According to a search for surface states (r²SCAN), BaHo2O4 (space group Pnma) (remark: may differ on a face or cut of like energy; 4f levels left out) has a calculated energy depth to which empty surface states extend into the bandgap of 0.37 eV, a calculated intrusion of filled surface bands into the bulk gap of 0.21 eV and a calculated energy range of the band gap covered by surface states of 0.57 eV.